DFT results

r²SCAN predicts that a substitutional vanadium atom in wolfram [Pm-3n, cubic] (lowest-energy inequivalent site) has a Bader charge of V of 0.91 e, a magnetic moment of V of 0 μB, a relaxation volume of -2.5 Å³ and a shortest V-W distance of 2.47 Å.
r²SCAN predicts that vanadium hopping between interstitial positions in dimolybdenum nitride [I4_1/amd, tetragonal] has a Bader charge of V (in the lowest state) of 0.80 e, a magnetic moment of V (in the lowest state) of 0 μB, a relaxation volume (in the lowest state) of 17.7 Å³, a shortest V-N distance (in the lowest state) of 1.97 Å and a shortest V-Mo distance (in the lowest state) of 2.12 Å.
r²SCAN predicts that vanadium hopping between interstitial positions in tungsten mononitride [Pm-3m, cubic] has a Bader charge of V (in the lowest state) of 1.57 e, a magnetic moment of V (in the lowest state) of 1.35 μB, a relaxation volume (in the lowest state) of 6.6 Å³ and a shortest V-N distance (in the lowest state) of 2.07 Å.
r2SCAN on r2SCAN+rVV10 geometries predicts that a V atom (in Cl3HOV; bonded to O and 3 Cl, and to O of the surface) of the adsorbed product of the step O-H* + VOCl3 → O-VCl3(OH)* on α-cristobalite SiO2(101) with 4.9 single silanols per nm² (coverage 0.61 per nm²) (remark: the product may have lower forms; less sure, as electrons probably drifted into a level that the hole pulls down) has a Bader charge of V (with the core hole, counting its charge) of 1.79 e and an adsorbate's gain of Bader electrons with the core hole (which overstates the charge transfer) of 0.47.
r²SCAN gives vacancy-assisted vanadium migration in molybdenum mononitride [Pnma, orthorhombic] (Mo-site substitution plus Mo vacancy, b < c < a cell convention) a Bader charge of V (in the lowest state) of 1.60 e, a magnetic moment of V (in the lowest state) of 1.31 μB, a relaxation volume (in the lowest state) of -7.6 Å³, a shortest V-N distance (in the lowest state) of 2.10 Å and a shortest V-Mo distance (in the lowest state) of 2.68 Å.